compound  symmetry  theory  result
HgBe2In2I6  P-1  r2SCAN+rVV10  abs(C_Q) for In 182 MHz; max. NQR freq. (In) 30.0 MHz
TiNb14In  P4/mmm  r2SCAN meta-GGA  abs(C_Q) for In 18.1 MHz; max. NQR freq. (In) 3.01 MHz
Sc2MgHf  R-3m  r2SCAN meta-GGA  abs(C_Q) for Hf 1256 MHz; max. NQR freq. (Hf) 269 MHz
Fr2LiAsO4  Cmc21  r2SCAN meta-GGA  abs(C_Q) for As 11.2 MHz; max. NQR freq. (As) 5.75 MHz
Zr5TaSb2  I4/mcm  r2SCAN meta-GGA  abs(C_Q) for Sb 171 MHz; max. NQR freq. (Sb) 45.5 MHz
Ba2ZnGaN  P21/m  r2SCAN+rVV10  abs(C_Q) for Ga 40.9 MHz; max. NQR freq. (Ga) 20.7 MHz; zz component of the N electric-field-gradient tensor in its principal axis system 1.53 ×10²¹ V/m²; asymmetry parameter of the electric field gradient at N 0.28; abs(C_Q) for N 0.754 MHz; max. NQR freq. (N) 0.618 MHz
MgNiGa6  R-3m  r2SCAN meta-GGA  abs(C_Q) for Ni 3.98 MHz; max. NQR freq. (Ni) 1.99 MHz; zz component of the Ga electric-field-gradient tensor in its principal axis system -11.5 ×10²¹ V/m²; asymmetry parameter of the electric field gradient at Ga 0.14; abs(C_Q) for Ga 47.4 MHz; max. NQR freq. (Ga) 23.8 MHz
LaCoGa  Pnma  r2SCAN meta-GGA  abs(C_Q) for Co 24.3 MHz; max. NQR freq. (Co) 5.20 MHz; zz component of the Ga electric-field-gradient tensor in its principal axis system -4.22 ×10²¹ V/m²; asymmetry parameter of the electric field gradient at Ga 0.59; abs(C_Q) for Ga 17.5 MHz; max. NQR freq. (Ga) 9.22 MHz
ilmenite NaBiO3  -  r2SCAN meta-GGA  abs(C_Q) for Bi 106 MHz; max. NQR freq. (Bi) 17.7 MHz; zz component of the O electric-field-gradient tensor in its principal axis system -10.3 ×10²¹ V/m²; asymmetry parameter of the electric field gradient at O 0.88; abs(C_Q) for O 6.37 MHz; max. NQR freq. (O) 1.72 MHz
CsNaTiS3  C2/c  r2SCAN+rVV10  abs(C_Q) for Na 0.789 MHz; max. NQR freq. (Na) 0.422 MHz; zz component of the Ti electric-field-gradient tensor in its principal axis system 0.81 ×10²¹ V/m²; asymmetry parameter of the electric field gradient at Ti 0.58; abs(C_Q) for Ti 4.84 MHz; max. NQR freq. (Ti) 1.00 MHz
BaSrCu2Sb2  P-3m1  r2SCAN+rVV10  abs(C_Q) for Sr 6.59 MHz; max. NQR freq. (Sr) 1.10 MHz; zz component of the Cu electric-field-gradient tensor in its principal axis system 8.63 ×10²¹ V/m²; asymmetry parameter of the electric field gradient at Cu 0.00; abs(C_Q) for Cu 45.9 MHz; max. NQR freq. (Cu) 22.9 MHz
Ni2Rh9Cu  P4/mmm  r2SCAN meta-GGA  abs(C_Q) for Cu 0.547 MHz; max. NQR freq. (Cu) 0.273 MHz
Co3MnO8  R-3m  r2SCAN+U+rVV10  abs(C_Q) for Mn 19.1 MHz; max. NQR freq. (Mn) 5.65 MHz
BaSrGa4  P6/mmm  r2SCAN meta-GGA  abs(C_Q) for Sr 6.54 MHz; max. NQR freq. (Sr) 1.09 MHz; zz component of the Ga electric-field-gradient tensor in its principal axis system 3.62 ×10²¹ V/m²; asymmetry parameter of the electric field gradient at Ga 0.00; abs(C_Q) for Ga 15.0 MHz; max. NQR freq. (Ga) 7.49 MHz
Ti2PdCu  I4/mmm  r2SCAN meta-GGA  abs(C_Q) for Pd 88.9 MHz; max. NQR freq. (Pd) 26.7 MHz; zz component of the Cu electric-field-gradient tensor in its principal axis system -1.94 ×10²¹ V/m²; asymmetry parameter of the electric field gradient at Cu 0.00; abs(C_Q) for Cu 10.3 MHz; max. NQR freq. (Cu) 5.17 MHz
Ta3V3Ir2  R32  r2SCAN meta-GGA  abs(C_Q) for V 1.01 MHz; max. NQR freq. (V) 0.217 MHz
ScCoNi2C  P4/mmm  r2SCAN meta-GGA  abs(C_Q) for Co 17.6 MHz; max. NQR freq. (Co) 3.76 MHz; zz component of the Ni electric-field-gradient tensor in its principal axis system 2.63 ×10²¹ V/m²; asymmetry parameter of the electric field gradient at Ni 0.09; abs(C_Q) for Ni 10.3 MHz; max. NQR freq. (Ni) 5.17 MHz
RbKGa2F8  I-4  r2SCAN meta-GGA  abs(C_Q) for K 0.342 MHz; max. NQR freq. (K) 0.171 MHz
La2Au2Sb  P4/mbm  r2SCAN+rVV10  abs(C_Q) for Sb 356 MHz; max. NQR freq. (Sb) 107 MHz
Cr2Al  P-3m1  r2SCAN meta-GGA  abs(C_Q) for Al 4.87 MHz; max. NQR freq. (Al) 1.46 MHz
BaAg6Ga2  P4/mmm  r2SCAN meta-GGA  abs(C_Q) for Ga 2.98 MHz; max. NQR freq. (Ga) 1.49 MHz
MgIn6Ga  P4/mmm  r2SCAN meta-GGA  abs(C_Q) for Ga 4.79 MHz; max. NQR freq. (Ga) 2.39 MHz
Ca2HfVO6  P21/c  r2SCAN+U  abs(C_Q) for Hf 1165 MHz; max. NQR freq. (Hf) 248 MHz; zz component of the V electric-field-gradient tensor in its principal axis system 7.87 ×10²¹ V/m²; asymmetry parameter of the electric field gradient at V 0.10; abs(C_Q) for V 9.90 MHz; max. NQR freq. (V) 2.12 MHz
GaVSe3  Pnma  r2SCAN meta-GGA  abs(C_Q) for V 8.82 MHz; max. NQR freq. (V) 1.88 MHz